Simulation summary

At the BEEF-vdW level, orthorhombic intermetallic HfTi3Pt6Ni6 (Fmm2) (remark: doubtful: it includes the strain energy of another functional's geometry) shows a mixing energy relative to Ti2Pt3Ni3 and Hf2Pt3Ni3 in the Pmmm structure of 5.878 meV atom⁻¹.